Relaxed structures from a DFT study of these cases:
- a 2-atom W cluster on bare rutile TiO2(110)
- a single W adatom on bare rutile TiO2(110)
- a 3-atom W cluster on bare rutile TiO2(110)
- a 4-atom W cluster on bare rutile TiO2(110)
- a 5-atom W cluster on bare rutile TiO2(110)
- a 6-atom W cluster on bare rutile TiO2(110)

They can include metastable forms and reference structures, such as a clean host or a free molecule. Learned potentials proposed many of the starting structures, and made any amorphous part.

A slab (H12O78Ti36W6, net moment 1.4 μB), relaxed in r2SCAN+rVV10 with the first 54 atoms held:
132
Lattice="10.9719 0 0 3.3121 10.4601 0 0 0 28.6" pbc="T T F"
H 0.693 0.504 2
H 3.074 2.247 2
H 5.455 3.991 2
H 7.836 5.734 2
H 10.216 7.477 2
H 12.597 9.221 2
H 6.2 1.511 2.433
O 2.484 1.582 2.391
O 4.865 3.325 2.391
H 8.581 3.255 2.433
H 10.962 4.998 2.433
O 7.245 5.068 2.391
H 2.371 6.741 2.433
O 9.626 6.812 2.391
H 4.751 8.485 2.433
O 12.007 8.555 2.391
H 7.132 10.228 2.433
O 3.415 10.298 2.391
O 6.676 0.872 3.001
O 9.057 2.615 3.001
O 11.438 4.358 3.001
O 2.846 6.102 3.001
O 5.227 7.845 3.001
O 7.608 9.588 3.001
Ti 0 0 4.27
Ti 5.486 0 4.27
O 9.032 0.152 4.27
O 4.321 1.591 4.27
Ti 2.381 1.743 4.27
Ti 7.867 1.743 4.27
O 11.413 1.895 4.27
O 6.701 3.335 4.27
Ti 4.761 3.487 4.27
Ti 10.247 3.487 4.27
O 2.821 3.639 4.27
O 9.082 5.078 4.27
Ti 1.656 5.23 4.27
Ti 7.142 5.23 4.27
O 5.202 5.382 4.27
O 11.463 6.822 4.27
Ti 4.037 6.973 4.27
Ti 9.523 6.973 4.27
O 7.583 7.125 4.27
O 2.871 8.565 4.27
Ti 6.417 8.717 4.27
Ti 11.903 8.717 4.27
O 9.964 8.869 4.27
O 5.252 10.308 4.27
O 6.676 0.872 5.538
O 9.057 2.615 5.538
O 11.438 4.358 5.538
O 2.846 6.102 5.538
O 5.227 7.845 5.538
O 7.608 9.588 5.538
O 0.034 0.002 6.312
O 2.401 1.724 6.312
O 4.782 3.481 6.291
O 7.163 5.211 6.291
O 9.543 6.969 6.313
O 11.907 8.691 6.313
Ti 13.113 9.578 7.421
O 8.631 0.686 7.517
Ti 6.683 0.848 7.521
Ti 1.264 0.901 7.513
O 11.032 2.448 7.534
Ti 3.627 2.644 7.525
Ti 9.081 2.587 7.508
Ti 5.971 4.346 7.545
Ti 11.45 4.35 7.501
Ti 2.857 6.107 7.514
Ti 8.31 6.055 7.524
Ti 5.251 7.848 7.521
Ti 10.678 7.799 7.513
O 3.303 8.011 7.528
O 4.749 1.002 7.57
O 7.142 2.747 7.592
O 2.425 4.206 7.553
O 9.508 4.492 7.563
O 4.792 5.949 7.576
O 11.875 6.251 7.551
O 7.184 7.696 7.556
O 9.557 9.411 7.558
Ti 7.622 9.58 7.59
O 5.688 9.745 7.567
O 4.783 3.423 8.782
O 7.149 5.283 8.784
O 2.393 1.717 8.898
O 9.537 6.983 8.902
O 11.93 8.728 8.868
O 3.314 10.432 8.868
O 9.173 2.469 9.51
O 11.454 4.348 9.521
O 2.782 6.223 9.517
O 6.711 0.734 9.565
O 5.23 7.955 9.558
O 7.625 9.579 9.666
O 6.76 3.277 10.641
O 5.167 5.407 10.639
Ti 7.917 1.603 10.674
Ti 4.744 3.465 10.746
O 2.747 3.652 10.724
O 9.189 5.037 10.736
Ti 7.181 5.221 10.746
Ti 12.562 5.345 10.734
Ti 4.065 7.117 10.697
Ti 11.966 8.766 10.652
Ti 14.257 10.382 10.651
Ti 2.32 1.657 10.788
Ti 10.361 3.368 10.768
Ti 9.605 7.03 10.785
Ti 6.479 8.818 10.999
Ti 8.853 10.39 11.039
O 9.059 0.152 11.12
O 4.255 1.505 11.104
O 11.403 1.809 11.056
O 11.498 6.875 11.052
O 7.678 7.186 11.105
O 2.872 8.533 11.119
O 10.042 8.886 11.128
O 5.209 10.255 11.121
O 6.608 1.212 12.146
O 8.911 2.846 12.1
O 11.468 4.336 12.136
O 3.008 5.838 12.106
O 5.32 7.459 12.148
O 7.632 9.578 12.223
W 6.861 3.441 12.647
W 5.041 5.232 12.644
W 2.74 3.824 12.725
W 9.167 4.858 12.744
W 4.584 2.298 12.982
W 7.316 6.375 12.974

A slab (H12O78Ti36W6, net moment 0.5 μB), relaxed in r2SCAN+rVV10 with the first 54 atoms held:
132
Lattice="10.9719 0 0 3.3121 10.4601 0 0 0 28.6" pbc="T T F"
H 0.693 0.504 2
H 3.074 2.247 2
H 5.455 3.991 2
H 7.836 5.734 2
H 10.216 7.477 2
H 12.597 9.221 2
H 6.2 1.511 2.433
O 2.484 1.582 2.391
O 4.865 3.325 2.391
H 8.581 3.255 2.433
H 10.962 4.998 2.433
O 7.245 5.068 2.391
H 2.371 6.741 2.433
O 9.626 6.812 2.391
H 4.751 8.485 2.433
O 12.007 8.555 2.391
H 7.132 10.228 2.433
O 3.415 10.298 2.391
O 6.676 0.872 3.001
O 9.057 2.615 3.001
O 11.438 4.358 3.001
O 2.846 6.102 3.001
O 5.227 7.845 3.001
O 7.608 9.588 3.001
Ti 0 0 4.27
Ti 5.486 0 4.27
O 9.032 0.152 4.27
O 4.321 1.591 4.27
Ti 2.381 1.743 4.27
Ti 7.867 1.743 4.27
O 11.413 1.895 4.27
O 6.701 3.335 4.27
Ti 4.761 3.487 4.27
Ti 10.247 3.487 4.27
O 2.821 3.639 4.27
O 9.082 5.078 4.27
Ti 1.656 5.23 4.27
Ti 7.142 5.23 4.27
O 5.202 5.382 4.27
O 11.463 6.822 4.27
Ti 4.037 6.973 4.27
Ti 9.523 6.973 4.27
O 7.583 7.125 4.27
O 2.871 8.565 4.27
Ti 6.417 8.717 4.27
Ti 11.903 8.717 4.27
O 9.964 8.869 4.27
O 5.252 10.308 4.27
O 6.676 0.872 5.538
O 9.057 2.615 5.538
O 11.438 4.358 5.538
O 2.846 6.102 5.538
O 5.227 7.845 5.538
O 7.608 9.588 5.538
O 2.403 1.735 6.311
O 4.791 3.484 6.31
O 7.179 5.234 6.312
O 9.534 6.958 6.315
O 11.908 8.696 6.296
O 3.333 10.45 6.3
Ti 3.614 2.627 7.44
Ti 13.068 9.55 7.443
O 8.623 0.696 7.532
Ti 1.189 0.852 7.462
Ti 6.691 0.876 7.53
O 11.015 2.435 7.538
O 2.437 4.188 7.544
Ti 11.445 4.345 7.504
Ti 6.04 4.404 7.487
O 4.807 5.94 7.545
Ti 2.872 6.091 7.53
Ti 10.68 7.801 7.533
O 3.284 7.987 7.543
Ti 7.614 9.576 7.504
O 5.664 9.743 7.549
O 4.746 1.035 7.556
Ti 9.062 2.59 7.576
O 7.131 2.766 7.556
O 9.51 4.488 7.598
Ti 8.373 6.112 7.614
O 11.905 6.245 7.589
O 7.167 7.687 7.587
Ti 5.222 7.835 7.577
O 9.565 9.441 7.577
O 9.551 6.979 8.818
O 11.962 8.745 8.832
O 3.329 10.457 8.844
O 2.395 1.739 8.864
O 4.768 3.477 8.873
O 7.125 5.202 8.859
O 11.5 4.264 9.506
O 7.56 9.645 9.506
O 6.688 0.966 9.606
O 9.064 2.482 9.591
O 2.962 6.053 9.606
O 5.125 7.86 9.591
Ti 2.377 1.721 10.635
Ti 4.775 3.477 10.646
Ti 3.309 10.438 10.64
Ti 5.444 0.112 10.652
Ti 10.262 3.328 10.728
O 9.053 5.009 10.712
Ti 1.771 5.129 10.652
O 7.527 7.091 10.714
Ti 6.29 8.752 10.729
Ti 12.056 8.808 10.655
Ti 7.117 5.191 10.795
O 11.579 6.849 10.764
Ti 9.57 6.988 10.834
O 10.045 8.944 10.766
O 4.289 1.6 11.024
O 11.475 1.88 11.032
O 2.84 3.579 11.029
O 5.277 10.346 11.027
O 9.104 0.211 11.108
O 6.626 3.291 11.061
O 5.158 5.296 11.065
O 2.97 8.588 11.103
Ti 7.853 1.714 11.161
Ti 4.025 6.942 11.16
O 9.029 2.877 12.147
O 11.284 4.516 12.067
O 5.487 7.713 12.147
O 7.731 9.367 12.067
O 6.669 0.568 12.165
O 2.574 6.161 12.164
W 9.373 5.167 12.783
W 11.44 6.593 12.797
W 7.777 7.349 12.785
W 9.76 8.889 12.798
W 11.323 8.269 14.511
W 9.31 6.796 14.671

A slab (H12O78Ti36W6, net moment 2.7 μB), relaxed in r2SCAN+rVV10 with the first 54 atoms held:
132
Lattice="10.9719 0 0 3.3121 10.4601 0 0 0 28.6" pbc="T T F"
H 0.693 0.504 2
H 3.074 2.247 2
H 5.455 3.991 2
H 7.836 5.734 2
H 10.216 7.477 2
H 12.597 9.221 2
H 6.2 1.511 2.433
O 2.484 1.582 2.391
O 4.865 3.325 2.391
H 8.581 3.255 2.433
H 10.962 4.998 2.433
O 7.245 5.068 2.391
H 2.371 6.741 2.433
O 9.626 6.812 2.391
H 4.751 8.485 2.433
O 12.007 8.555 2.391
H 7.132 10.228 2.433
O 3.415 10.298 2.391
O 6.676 0.872 3.001
O 9.057 2.615 3.001
O 11.438 4.358 3.001
O 2.846 6.102 3.001
O 5.227 7.845 3.001
O 7.608 9.588 3.001
Ti 0 0 4.27
Ti 5.486 0 4.27
O 9.032 0.152 4.27
O 4.321 1.591 4.27
Ti 2.381 1.743 4.27
Ti 7.867 1.743 4.27
O 11.413 1.895 4.27
O 6.701 3.335 4.27
Ti 4.761 3.487 4.27
Ti 10.247 3.487 4.27
O 2.821 3.639 4.27
O 9.082 5.078 4.27
Ti 1.656 5.23 4.27
Ti 7.142 5.23 4.27
O 5.202 5.382 4.27
O 11.463 6.822 4.27
Ti 4.037 6.973 4.27
Ti 9.523 6.973 4.27
O 7.583 7.125 4.27
O 2.871 8.565 4.27
Ti 6.417 8.717 4.27
Ti 11.903 8.717 4.27
O 9.964 8.869 4.27
O 5.252 10.308 4.27
O 6.676 0.872 5.538
O 9.057 2.615 5.538
O 11.438 4.358 5.538
O 2.846 6.102 5.538
O 5.227 7.845 5.538
O 7.608 9.588 5.538
O 2.395 1.729 6.307
O 4.778 3.474 6.309
O 7.16 5.218 6.299
O 9.553 6.969 6.288
O 11.93 8.712 6.299
O 3.318 10.44 6.3
Ti 3.564 2.587 7.438
Ti 1.132 0.812 7.496
Ti 6.695 0.862 7.505
O 11.007 2.449 7.539
Ti 9.071 2.627 7.545
O 2.423 4.18 7.548
Ti 11.449 4.33 7.54
Ti 5.99 4.372 7.459
O 9.517 4.515 7.541
O 4.815 5.93 7.543
Ti 2.856 6.096 7.505
Ti 8.402 6.133 7.468
O 7.194 7.686 7.528
Ti 5.259 7.836 7.542
Ti 10.771 7.869 7.52
Ti 7.604 9.583 7.537
O 5.675 9.73 7.549
O 8.631 0.728 7.583
O 4.733 1.023 7.56
O 7.126 2.776 7.555
O 11.891 6.231 7.584
O 3.317 7.984 7.595
O 9.548 9.43 7.572
Ti 13.096 9.568 7.592
O 0.05 0.021 8.836
O 7.15 5.22 8.849
O 9.496 6.938 8.822
O 11.906 8.703 8.784
O 2.401 1.743 8.872
O 4.773 3.479 8.867
O 6.643 0.934 9.524
O 2.919 6.019 9.524
O 9.085 2.739 9.597
O 11.449 4.233 9.613
O 5.376 7.803 9.595
O 7.515 9.606 9.611
O 9.094 0.201 10.648
Ti 2.404 1.738 10.647
Ti 4.788 3.487 10.637
Ti 7.163 5.226 10.646
O 2.959 8.58 10.647
Ti 5.402 0.051 10.669
Ti 7.883 1.886 10.694
Ti 1.702 5.106 10.681
O 11.419 6.736 10.708
Ti 4.196 6.919 10.683
Ti 9.392 6.856 10.688
O 9.888 8.827 10.709
Ti 0.06 0.024 10.809
Ti 11.893 8.689 10.759
O 4.333 1.625 11.026
O 6.661 3.315 11.035
O 2.878 3.612 11.033
O 5.191 5.324 11.037
O 11.525 1.927 11.072
Ti 10.279 3.484 11.146
O 9.031 4.986 11.11
O 7.501 7.078 11.112
O 5.338 10.376 11.066
Ti 6.444 8.718 11.158
O 6.873 0.626 12.116
O 9.103 2.271 12.138
O 2.689 6.334 12.115
O 4.939 7.966 12.136
O 11.445 4.678 12.171
O 7.931 9.474 12.171
W 8.799 0.02 12.702
W 2.694 8.353 12.703
W 11.61 6.806 12.765
W 10.012 8.991 12.764
W 10.227 7.472 14.649
W 12.179 8.897 14.7

A slab (H12O78Ti36W6, net moment 0.5 μB), relaxed in PBEsol with the first 54 atoms held:
132
Lattice="10.9719 0 0 3.3121 10.4601 0 0 0 28.6" pbc="T T F"
H 0.693 0.504 2
H 3.074 2.247 2
H 5.455 3.991 2
H 7.836 5.734 2
H 10.216 7.477 2
H 12.597 9.221 2
H 6.2 1.511 2.433
O 2.484 1.582 2.391
O 4.865 3.325 2.391
H 8.581 3.255 2.433
H 10.962 4.998 2.433
O 7.245 5.068 2.391
H 2.371 6.741 2.433
O 9.626 6.812 2.391
H 4.751 8.485 2.433
O 12.007 8.555 2.391
H 7.132 10.228 2.433
O 3.415 10.298 2.391
O 6.676 0.872 3.001
O 9.057 2.615 3.001
O 11.438 4.358 3.001
O 2.846 6.102 3.001
O 5.227 7.845 3.001
O 7.608 9.588 3.001
Ti 0 0 4.27
Ti 5.486 0 4.27
O 9.032 0.152 4.27
O 4.321 1.591 4.27
Ti 2.381 1.743 4.27
Ti 7.867 1.743 4.27
O 11.413 1.895 4.27
O 6.701 3.335 4.27
Ti 4.761 3.487 4.27
Ti 10.247 3.487 4.27
O 2.821 3.639 4.27
O 9.082 5.078 4.27
Ti 1.656 5.23 4.27
Ti 7.142 5.23 4.27
O 5.202 5.382 4.27
O 11.463 6.822 4.27
Ti 4.037 6.973 4.27
Ti 9.523 6.973 4.27
O 7.583 7.125 4.27
O 2.871 8.565 4.27
Ti 6.417 8.717 4.27
Ti 11.903 8.717 4.27
O 9.964 8.869 4.27
O 5.252 10.308 4.27
O 6.676 0.872 5.538
O 9.057 2.615 5.538
O 11.438 4.358 5.538
O 2.846 6.102 5.538
O 5.227 7.845 5.538
O 7.608 9.588 5.538
O 2.421 1.727 6.305
O 4.785 3.458 6.295
O 7.162 5.211 6.292
O 9.545 6.952 6.309
O 11.934 8.707 6.315
O 3.342 10.442 6.316
Ti 10.719 7.821 7.434
O 8.643 0.693 7.547
Ti 6.683 0.839 7.514
Ti 1.294 0.904 7.511
O 11.025 2.45 7.504
Ti 5.953 4.303 7.531
Ti 11.427 4.347 7.503
O 4.804 5.942 7.548
Ti 2.877 6.097 7.504
Ti 8.282 6.051 7.482
Ti 5.246 7.841 7.549
O 9.571 9.407 7.538
Ti 13.15 9.605 7.453
O 4.766 1.009 7.617
Ti 3.599 2.635 7.555
Ti 9.101 2.582 7.566
O 7.153 2.739 7.619
O 2.412 4.199 7.567
O 9.501 4.488 7.557
O 11.882 6.25 7.566
O 7.187 7.676 7.585
O 3.295 8.004 7.551
O 5.689 9.734 7.589
Ti 7.629 9.576 7.716
O 4.781 3.484 8.77
O 7.201 5.227 8.822
O 10.945 0.037 8.879
O 2.343 1.719 8.854
O 9.569 6.985 8.852
O 11.91 8.721 8.881
O 11.351 4.303 9.538
O 2.84 6.168 9.516
O 6.752 0.683 9.589
O 9.259 2.496 9.627
O 5.183 7.88 9.562
O 7.68 9.562 9.643
O 6.818 3.296 10.627
O 2.83 3.625 10.647
Ti 12.497 5.253 10.569
Ti 9.592 6.981 10.624
Ti 11.901 8.715 10.649
Ti 7.96 1.602 10.701
Ti 4.84 3.566 10.715
Ti 7.316 5.288 10.728
O 5.297 5.47 10.672
Ti 3.329 10.434 10.661
Ti 2.523 1.597 10.83
Ti 3.964 7.057 10.817
O 7.714 7.156 10.95
O 5.206 10.175 10.886
O 4.44 1.589 10.967
O 9.232 5.13 11.006
O 11.521 6.841 10.981
Ti 6.364 8.577 10.953
Ti 8.889 10.39 11.004
O 9.054 0.083 11.094
Ti 10.26 3.439 11.096
O 2.856 8.59 11.074
O 10.029 8.832 11.17
O 11.396 1.675 11.48
O 6.62 1.124 12.133
O 11.717 4.244 12.076
O 3.014 5.912 12.122
O 5.349 7.473 12.133
O 8.868 2.824 12.182
O 7.438 9.589 12.261
W 6.864 3.388 12.603
W 2.856 3.907 12.604
W 5.197 5.22 12.637
W 4.603 2.137 12.957
W 1.81 1.702 13.193
W 3.525 0.158 13.781

A slab (H12O78Ti36W6, net moment 0.7 μB), relaxed in rev-vdW-DF2 with the first 54 atoms held:
132
Lattice="10.9719 0 0 3.3121 10.4601 0 0 0 28.6" pbc="T T F"
H 0.693 0.504 2
H 3.074 2.247 2
H 5.455 3.991 2
H 7.836 5.734 2
H 10.216 7.477 2
H 12.597 9.221 2
H 6.2 1.511 2.433
O 2.484 1.582 2.391
O 4.865 3.325 2.391
H 8.581 3.255 2.433
H 10.962 4.998 2.433
O 7.245 5.068 2.391
H 2.371 6.741 2.433
O 9.626 6.812 2.391
H 4.751 8.485 2.433
O 12.007 8.555 2.391
H 7.132 10.228 2.433
O 3.415 10.298 2.391
O 6.676 0.872 3.001
O 9.057 2.615 3.001
O 11.438 4.358 3.001
O 2.846 6.102 3.001
O 5.227 7.845 3.001
O 7.608 9.588 3.001
Ti 0 0 4.27
Ti 5.486 0 4.27
O 9.032 0.152 4.27
O 4.321 1.591 4.27
Ti 2.381 1.743 4.27
Ti 7.867 1.743 4.27
O 11.413 1.895 4.27
O 6.701 3.335 4.27
Ti 4.761 3.487 4.27
Ti 10.247 3.487 4.27
O 2.821 3.639 4.27
O 9.082 5.078 4.27
Ti 1.656 5.23 4.27
Ti 7.142 5.23 4.27
O 5.202 5.382 4.27
O 11.463 6.822 4.27
Ti 4.037 6.973 4.27
Ti 9.523 6.973 4.27
O 7.583 7.125 4.27
O 2.871 8.565 4.27
Ti 6.417 8.717 4.27
Ti 11.903 8.717 4.27
O 9.964 8.869 4.27
O 5.252 10.308 4.27
O 6.676 0.872 5.538
O 9.057 2.615 5.538
O 11.438 4.358 5.538
O 2.846 6.102 5.538
O 5.227 7.845 5.538
O 7.608 9.588 5.538
O 2.426 1.729 6.318
O 4.784 3.456 6.314
O 7.162 5.208 6.306
O 9.544 6.95 6.318
O 11.934 8.704 6.322
O 3.345 10.439 6.323
Ti 6.685 0.844 7.527
Ti 1.291 0.906 7.527
O 11.026 2.446 7.519
Ti 11.431 4.342 7.533
Ti 8.284 6.048 7.499
Ti 2.873 6.097 7.52
Ti 10.718 7.822 7.456
Ti 13.148 9.602 7.47
O 8.642 0.69 7.561
O 4.763 1.009 7.634
Ti 3.598 2.63 7.594
Ti 9.098 2.582 7.628
O 7.151 2.741 7.638
O 2.416 4.197 7.584
Ti 5.941 4.304 7.557
O 9.503 4.49 7.583
O 4.806 5.938 7.566
O 11.881 6.25 7.58
O 7.191 7.674 7.601
Ti 5.248 7.84 7.593
O 3.297 8.004 7.57
O 9.573 9.407 7.551
O 5.691 9.735 7.609
Ti 7.63 9.575 7.734
O 4.783 3.485 8.825
O 10.948 0.036 8.9
O 2.343 1.722 8.891
O 7.198 5.224 8.86
O 9.569 6.987 8.883
O 11.913 8.719 8.91
O 2.837 6.164 9.537
O 6.75 0.698 9.611
O 9.246 2.493 9.649
O 11.371 4.294 9.566
O 5.195 7.869 9.594
O 7.689 9.561 9.67
Ti 12.509 5.256 10.624
O 6.82 3.294 10.71
O 2.828 3.629 10.728
Ti 9.596 6.98 10.664
Ti 11.903 8.706 10.692
Ti 3.335 10.431 10.689
Ti 7.954 1.592 10.777
Ti 4.84 3.558 10.793
Ti 7.316 5.285 10.762
O 5.3 5.472 10.757
Ti 2.506 1.619 10.886
Ti 3.962 7.045 10.865
O 5.218 10.181 10.923
O 9.225 5.116 11.028
O 11.521 6.832 11.043
O 7.705 7.151 11.002
Ti 6.361 8.583 11.025
Ti 8.896 10.376 11.011
O 9.067 0.084 11.14
O 4.426 1.579 11.055
Ti 10.265 3.43 11.145
O 2.864 8.587 11.114
O 10.023 8.83 11.226
O 11.399 1.684 11.49
O 11.696 4.246 12.141
O 6.639 1.083 12.177
O 8.888 2.801 12.244
O 2.987 5.918 12.153
O 5.329 7.511 12.198
O 7.451 9.604 12.319
W 6.863 3.386 12.709
W 2.843 3.905 12.712
W 5.203 5.207 12.745
W 4.588 2.144 13.063
W 1.795 1.677 13.286
W 3.513 0.137 13.878

A slab (H12O78Ti36W6, net moment 2.1 μB), relaxed in PBEsol with the first 54 atoms held:
132
Lattice="10.9719 0 0 3.3121 10.4601 0 0 0 28.6" pbc="T T F"
H 0.693 0.504 2
H 3.074 2.247 2
H 5.455 3.991 2
H 7.836 5.734 2
H 10.216 7.477 2
H 12.597 9.221 2
H 6.2 1.511 2.433
O 2.484 1.582 2.391
O 4.865 3.325 2.391
H 8.581 3.255 2.433
H 10.962 4.998 2.433
O 7.245 5.068 2.391
H 2.371 6.741 2.433
O 9.626 6.812 2.391
H 4.751 8.485 2.433
O 12.007 8.555 2.391
H 7.132 10.228 2.433
O 3.415 10.298 2.391
O 6.676 0.872 3.001
O 9.057 2.615 3.001
O 11.438 4.358 3.001
O 2.846 6.102 3.001
O 5.227 7.845 3.001
O 7.608 9.588 3.001
Ti 0 0 4.27
Ti 5.486 0 4.27
O 9.032 0.152 4.27
O 4.321 1.591 4.27
Ti 2.381 1.743 4.27
Ti 7.867 1.743 4.27
O 11.413 1.895 4.27
O 6.701 3.335 4.27
Ti 4.761 3.487 4.27
Ti 10.247 3.487 4.27
O 2.821 3.639 4.27
O 9.082 5.078 4.27
Ti 1.656 5.23 4.27
Ti 7.142 5.23 4.27
O 5.202 5.382 4.27
O 11.463 6.822 4.27
Ti 4.037 6.973 4.27
Ti 9.523 6.973 4.27
O 7.583 7.125 4.27
O 2.871 8.565 4.27
Ti 6.417 8.717 4.27
Ti 11.903 8.717 4.27
O 9.964 8.869 4.27
O 5.252 10.308 4.27
O 6.676 0.872 5.538
O 9.057 2.615 5.538
O 11.438 4.358 5.538
O 2.846 6.102 5.538
O 5.227 7.845 5.538
O 7.608 9.588 5.538
O 2.403 1.734 6.316
O 4.792 3.484 6.313
O 7.182 5.235 6.313
O 9.534 6.957 6.314
O 11.911 8.696 6.3
O 3.334 10.45 6.308
Ti 3.617 2.631 7.439
Ti 13.066 9.55 7.447
O 8.622 0.695 7.533
Ti 1.193 0.856 7.464
Ti 6.69 0.879 7.526
O 11.016 2.435 7.542
O 2.437 4.189 7.544
Ti 11.445 4.348 7.506
Ti 6.044 4.407 7.492
O 4.808 5.942 7.543
Ti 2.874 6.091 7.526
Ti 10.676 7.8 7.524
O 3.283 7.986 7.545
Ti 7.616 9.576 7.506
O 4.747 1.034 7.556
Ti 9.064 2.588 7.568
O 7.135 2.765 7.555
O 9.51 4.485 7.601
Ti 8.367 6.109 7.614
O 11.908 6.245 7.589
O 7.165 7.687 7.59
Ti 5.22 7.838 7.568
O 9.568 9.443 7.577
O 5.666 9.742 7.554
O 9.554 6.98 8.809
O 11.966 8.747 8.841
O 2.398 1.74 8.866
O 4.768 3.476 8.872
O 7.123 5.2 8.856
O 3.33 10.458 8.855
O 11.505 4.266 9.51
O 7.564 9.647 9.51
O 6.692 0.978 9.609
O 9.059 2.467 9.598
O 2.976 6.052 9.609
O 5.11 7.86 9.598
Ti 2.382 1.724 10.637
Ti 4.774 3.475 10.645
Ti 3.324 10.449 10.642
Ti 5.451 0.125 10.656
Ti 10.268 3.33 10.715
O 9.056 5.011 10.681
Ti 1.786 5.131 10.656
O 11.577 6.851 10.742
O 7.531 7.092 10.683
Ti 6.295 8.755 10.714
Ti 12.051 8.803 10.663
O 10.047 8.941 10.744
Ti 7.108 5.183 10.804
Ti 9.566 6.984 10.805
O 4.288 1.597 11.035
O 11.476 1.878 11.042
O 2.837 3.579 11.039
O 5.275 10.346 11.037
O 9.115 0.202 11.107
Ti 7.864 1.72 11.144
O 6.624 3.283 11.067
O 5.151 5.296 11.071
Ti 4.036 6.949 11.144
O 2.966 8.601 11.102
O 9.021 2.912 12.145
O 11.277 4.521 12.071
O 5.52 7.695 12.145
O 7.736 9.358 12.071
O 6.682 0.539 12.161
O 2.552 6.181 12.16
W 9.36 5.15 12.732
W 7.757 7.341 12.732
W 11.434 6.589 12.763
W 9.754 8.883 12.764
W 11.28 8.237 14.51
W 9.292 6.782 14.634

A slab (H12O78Ti36W6, net moment 2.1 μB), relaxed in rev-vdW-DF2 with the first 54 atoms held:
132
Lattice="10.9719 0 0 3.3121 10.4601 0 0 0 28.6" pbc="T T F"
H 0.693 0.504 2
H 3.074 2.247 2
H 5.455 3.991 2
H 7.836 5.734 2
H 10.216 7.477 2
H 12.597 9.221 2
H 6.2 1.511 2.433
O 2.484 1.582 2.391
O 4.865 3.325 2.391
H 8.581 3.255 2.433
H 10.962 4.998 2.433
O 7.245 5.068 2.391
H 2.371 6.741 2.433
O 9.626 6.812 2.391
H 4.751 8.485 2.433
O 12.007 8.555 2.391
H 7.132 10.228 2.433
O 3.415 10.298 2.391
O 6.676 0.872 3.001
O 9.057 2.615 3.001
O 11.438 4.358 3.001
O 2.846 6.102 3.001
O 5.227 7.845 3.001
O 7.608 9.588 3.001
Ti 0 0 4.27
Ti 5.486 0 4.27
O 9.032 0.152 4.27
O 4.321 1.591 4.27
Ti 2.381 1.743 4.27
Ti 7.867 1.743 4.27
O 11.413 1.895 4.27
O 6.701 3.335 4.27
Ti 4.761 3.487 4.27
Ti 10.247 3.487 4.27
O 2.821 3.639 4.27
O 9.082 5.078 4.27
Ti 1.656 5.23 4.27
Ti 7.142 5.23 4.27
O 5.202 5.382 4.27
O 11.463 6.822 4.27
Ti 4.037 6.973 4.27
Ti 9.523 6.973 4.27
O 7.583 7.125 4.27
O 2.871 8.565 4.27
Ti 6.417 8.717 4.27
Ti 11.903 8.717 4.27
O 9.964 8.869 4.27
O 5.252 10.308 4.27
O 6.676 0.872 5.538
O 9.057 2.615 5.538
O 11.438 4.358 5.538
O 2.846 6.102 5.538
O 5.227 7.845 5.538
O 7.608 9.588 5.538
O 2.403 1.735 6.327
O 4.792 3.484 6.325
O 7.181 5.234 6.329
O 9.533 6.956 6.332
O 11.908 8.695 6.311
O 3.336 10.452 6.317
Ti 1.198 0.856 7.489
Ti 3.617 2.627 7.465
Ti 11.446 4.345 7.515
Ti 6.042 4.404 7.51
Ti 7.616 9.575 7.516
Ti 13.071 9.551 7.457
O 8.624 0.694 7.554
Ti 6.692 0.876 7.553
O 4.746 1.034 7.575
O 11.018 2.437 7.558
Ti 9.065 2.59 7.61
O 7.131 2.765 7.58
O 2.436 4.188 7.562
O 9.509 4.49 7.62
O 4.806 5.939 7.568
Ti 2.872 6.091 7.553
Ti 8.371 6.108 7.644
O 11.905 6.247 7.609
O 7.169 7.686 7.608
Ti 5.223 7.835 7.61
Ti 10.675 7.796 7.551
O 3.283 7.988 7.566
O 9.567 9.439 7.596
O 5.667 9.744 7.57
O 0.019 -0.001 8.886
O 2.397 1.74 8.903
O 4.765 3.474 8.909
O 7.124 5.201 8.897
O 9.553 6.98 8.858
O 11.963 8.745 8.869
O 11.504 4.265 9.542
O 7.563 9.646 9.542
O 6.686 0.961 9.648
O 9.067 2.483 9.625
O 2.958 6.053 9.649
O 5.128 7.862 9.625
Ti 5.442 0.106 10.702
Ti 2.382 1.724 10.688
Ti 4.771 3.473 10.69
Ti 1.765 5.128 10.702
Ti 12.049 8.802 10.686
Ti 3.325 10.45 10.682
Ti 10.263 3.332 10.771
O 9.058 5.011 10.757
Ti 7.108 5.183 10.842
O 11.581 6.852 10.822
O 7.532 7.094 10.76
Ti 6.295 8.749 10.771
O 10.049 8.944 10.824
Ti 9.567 6.985 10.883
O 9.111 0.201 11.146
O 4.292 1.594 11.092
O 11.475 1.881 11.098
O 6.629 3.284 11.113
O 2.836 3.583 11.097
O 5.154 5.3 11.117
O 2.964 8.597 11.14
O 5.278 10.344 11.092
Ti 7.853 1.711 11.223
Ti 4.022 6.942 11.223
O 11.285 4.518 12.129
O 7.734 9.367 12.129
O 6.688 0.561 12.241
O 9.025 2.884 12.214
O 2.574 6.179 12.241
O 5.494 7.707 12.214
W 9.37 5.154 12.836
W 7.763 7.349 12.836
W 11.447 6.597 12.87
W 9.766 8.894 12.871
W 11.295 8.249 14.628
W 9.292 6.782 14.751
